According to r2SCAN shifted to the HSE06 gap, GeNd4O8 (space group No. 62) has a static refractive index n(0) of 1.95, an electronic contribution to the dielectric constant of 3.80, an index of refraction at 589 nm of 1.98, a long-wavelength refractive-index anisotropy of 0.047, a birefringence Δn at 589 nm of 0.051 and an Abbe value of 42.
At the r2SCAN shifted to the HSE06 gap level, CaO4Sr3 (space group No. 65) shows a static refractive index n(0) of 1.83, an electronic contribution to the dielectric constant of 3.33, an index of refraction at 589 nm of 1.86, a long-wavelength refractive-index anisotropy of 0.000, a birefringence Δn at 589 nm of 0.000 and an Abbe value of 38.